Calculated properties

Formula	Symmetry	Functional	Electron effective mass [m_e]
Li2AgPaSe4	P2/m	r²SCAN	9.30
Ba3 S4 Sn1 Te1	Cmcm	r2SCAN+rVV10	0.55